r2SCAN+rVV10 gives MgGeAs2 in I-42d a K_0 of 61 GPa.

DFT-r2SCAN gives Yb3Zn3Bi4 in I-43d a K_0 of 47 GPa.